Computed values

crystal	symmetry	method	remark	net moment [μB per atom]
PrMnO3	Pnma	r2SCAN+U	4f moments left out	0.80